Computed values

BiSc₅Se₂Te₇, isolated sheet; LAK; mean electron mass 0.62 m_e
hexagonal BP in P6̄m2, -2% isotropic strain within the (0001) plane; LDA; mean electron mass 0.28 m_e; vs expt.: unstrained BP (zincblende, F-43m): electron mass 0.67 m_e (300 K)